DFT results

compound; symmetry; case; theory; remark; smallest-magnitude principal value of the ²⁹Si hyperfine tensor [MHz]; median-magnitude eigenvalue of A(²⁹Si) [MHz]; largest-magnitude principal component of A(²⁹Si) [MHz]
Si; -; As_Si-F_i, charge +1, spin 1/2, about Cs symmetry, nucleus: Si with 4 Si at 2.34 to 2.35 Å, 5.59 Å from the atom with the most spin; HSE06; "this charge is never the stable one; probably depends on the cell's size; the isotropic part lacks core polarization"; -18.4; -18.6; -22.0
4H-CSi; P6_3mc; B_C-H_i, 4H polytype, charge -1, spin 1/2, on the quasi-cubic site of C, about Cs symmetry, nucleus: Si with 3 C at 1.89 to 1.91 Å and 1 B at 1.93 Å, 2.9 Å from the atom with the most spin, mean of 2 alike; HSE06; "this charge is never the stable one; the isotropic part lacks core polarization"; -11.5; -12.5; -25.3